With DFT (PBEsol), we obtain for selenium grain boundary diffusion in fcc silver at the Σ9 (221)[1-10] symmetric tilt GB (remark: the same calculation in r2SCAN missed its lab check) a segregation energy from its most stable site in bulk Ag (negative if bound) of -0.36 eV.